## Mg3LaY2Ir3 (Amm2), (010) surface, 12.5 Å film
mBEEF results
density of states within about 0.2 eV of the Fermi level: 0.461 states/eV per atom

## C4 V1 W1 Zr2 (R3m), (11-20) slab, 6.3 Å thick
N12 results
density of states within about 0.2 eV of the Fermi level: 0.477 states/eV per atom

## MnFe2PdNi2 (P4mm), (110) surface, 5.5 Å film
r2SCAN results
density of states within about 0.2 eV of the Fermi level: 0.646 states/eV per atom
spin polarisation near the Fermi level: -62.46 %
largest spin moment on one atom: 4.170 μB

## In2 Te1 (C2/m), (110) slab, 12.4 Å thick
rMS-RPBEl results
density of states within about 0.2 eV of the Fermi level: 0.343 states/eV per atom